Computed values

Mn2NH (R-3m, no. 166), neutral missing nitrogen atom, 28-atom host supercell / r²SCAN / density of states within about 0.4 eV of the Fermi energy: 0.499 states/eV per atom / spin polarisation of the electronic states near the Fermi level: -0.24 % / total spin magnetic moment of the cell: 40.85 μ_B / largest local spin magnetic moment μ_spin: 2.831 μ_B
BaMg4La (F-43m, no. 216) / GGA-PBE / density of states within about 0.4 eV of the Fermi energy: 0.917 states/eV per atom
Ti2TaHfSi4 (Pmmm, no. 47) / GGA-PBEsol / density of states within about 0.4 eV of the Fermi energy: 0.544 states/eV per atom
GaAlNAs (P3m1, no. 156), neutral missing gallium atom, 36-atom host supercell / LDA / density of states within about 0.4 eV of the Fermi energy: 0.120 states/eV per atom
Ca3La3Pb2 (R-3m, no. 166), neutral missing lanthanum atom, 32-atom host supercell / GGA-PBEsol / density of states within about 0.4 eV of the Fermi energy: 0.886 states/eV per atom
SmMn2Si2 (I4/mmm, no. 139), with -3% equibiaxial strain parallel to (001) in the ordered crystal's frame / GGA-PBEsol (remark: doubtful) / density of states within about 0.4 eV of the Fermi energy: 1.722 states/eV per atom / spin polarisation of the electronic states near the Fermi level: 67.59 %
rock-salt ZrN (Fm-3m), neutral O interstitial, 32-atom cell / GGA-PBEsol / density of states within about 0.4 eV of the Fermi energy: 0.330 states/eV per atom
WIr3O8 (Cmmm, no. 65), neutral missing oxygen atom (site 3 of 3), 24-atom host supercell / r²SCAN+rVV10 / density of states within about 0.4 eV of the Fermi energy: 0.431 states/eV per atom
TaTi3Si4 (Pmmm, no. 47) / GGA-PBE / density of states within about 0.4 eV of the Fermi energy: 0.579 states/eV per atom
BiSb3Te6 (Cm) / LDA / density of states within about 0.4 eV of the Fermi energy: 0.172 states/eV per atom
Ta2SiGe (Imm2, no. 44) / GGA-PBE / density of states within about 0.4 eV of the Fermi energy: 0.430 states/eV per atom
titanium(IV) telluride (Fd-3m, no. 227) / GGA-PBE / density of states within about 0.4 eV of the Fermi energy: 0.485 states/eV per atom
TaWN2 (P3m1, no. 156), neutral missing tungsten atom, biaxial ε_∥ = -1.2% on (0001), 36 atoms/cell / revTPSS / density of states within about 0.4 eV of the Fermi energy: 0.224 states/eV per atom
ZrWN2 (P-6), Bi substituting for Zr (3-fold site), 16.7% Bi / r²SCAN / density of states within about 0.4 eV of the Fermi energy: 0.190 states/eV per atom
Li4AgCuBi2 (R3m, no. 160), substitutional tin impurity at the bismuth site (next to 3 Ag, 1 Cu and 10 Li), Sn doping level: 25% / vdW-DF-cx / density of states within about 0.4 eV of the Fermi energy: 0.131 states/eV per atom
Cu2NF (P-4m2, no. 115), neutral missing nitrogen atom, 32-atom host supercell / GGA-PBEsol / density of states within about 0.4 eV of the Fermi energy: 0.372 states/eV per atom
Mo3CoB3 (Cmcm, no. 63), substitutional manganese impurity at the cobalt site, 1 in every 6 substituted / GGA-PBEsol / density of states within about 0.4 eV of the Fermi energy: 0.504 states/eV per atom / spin polarisation of the electronic states near the Fermi level: -2.28 % / total spin magnetic moment of the cell: 1.158 μ_B / largest local spin magnetic moment μ_spin: 0.645 μ_B
GeSi9C4 (Cm, no. 8), neutral missing carbon atom (site 1 of 4), 42-atom host supercell / GFN1-xTB (tight binding) / density of states within about 0.4 eV of the Fermi energy: 0.169 states/eV per atom
HfTaSe4, substitutional bismuth impurity at the selenium site (next to 2 Hf and 1 Ta) in a sheet, Bi doping level: 12.5% / GGA-PBE / density of states within about 0.4 eV of the Fermi energy: 0.406 states/eV per atom
Hf3ZrN4 (Imm2, no. 44) / r²SCAN / density of states within about 0.4 eV of the Fermi energy: 0.223 states/eV per atom
Ta4NbN5 (P-6m2, no. 187), substitutional carbon impurity at the nitrogen site (site 2 of 3), C doping level: 20% / r²SCAN / density of states within about 0.4 eV of the Fermi energy: 0.260 states/eV per atom
Fe9CoPt2 (P2/m, no. 10), neutral missing iron atom (site 6 of 6), 24-atom host supercell / r²SCAN / density of states within about 0.4 eV of the Fermi energy: 0.530 states/eV per atom / spin polarisation of the electronic states near the Fermi level: -50.12 % / total spin magnetic moment of the cell: 55.7 μ_B / largest local spin magnetic moment μ_spin: 3.190 μ_B
RuCu (R-3m) / GGA-PBE / density of states within about 0.4 eV of the Fermi energy: 1.075 states/eV per atom
Nb3B2 (P4/mbm, no. 127) / revTPSS / density of states within about 0.4 eV of the Fermi energy: 0.319 states/eV per atom
Co2Ag (P-3m1, no. 164) / r²SCAN / density of states within about 0.4 eV of the Fermi energy: 0.716 states/eV per atom / spin polarisation of the electronic states near the Fermi level: -64.96 % / largest local spin magnetic moment μ_spin: 2.040 μ_B
SnPt3SSe7 (Pm), neutral Pt vacancy (next to 2 S and 4 Se), 24-atom cell / r²SCAN / density of states within about 0.4 eV of the Fermi energy: 0.298 states/eV per atom
C15 SrIr2, substitutional nickel impurity at the iridium site, 1 in every 16 substituted / GGA-PBEsol / density of states within about 0.4 eV of the Fermi energy: 0.971 states/eV per atom
manganese diboride (P6/mmm, no. 191) / r²SCAN / density of states within about 0.4 eV of the Fermi energy: 0.137 states/eV per atom / largest local spin magnetic moment μ_spin: 2.792 μ_B; vs lab value: ordered moment = 2.6 μB (for Mn, 77 K)
Al2PN (P-4m2, no. 115) / LDA (remark: doubtful) / density of states within about 0.4 eV of the Fermi energy: 0.095 states/eV per atom
YNi2Si2 (I4/mmm, no. 139), substitutional antimony impurity at the silicon site, 1 in every 10 substituted / PW91 / density of states within about 0.4 eV of the Fermi energy: 0.554 states/eV per atom
Ti2S3Te (P3m1, no. 156) / LDA / density of states within about 0.4 eV of the Fermi energy: 0.648 states/eV per atom
D03 trimanganese silicide / GGA-PBE (remark: doubtful) / density of states within about 0.4 eV of the Fermi energy: 0.775 states/eV per atom / spin polarisation of the electronic states near the Fermi level: 81.60 % / largest local spin magnetic moment μ_spin: 2.523 μ_B; vs lab value: ordered moment = 0.19 μB (DO3, for Mn, A,C site)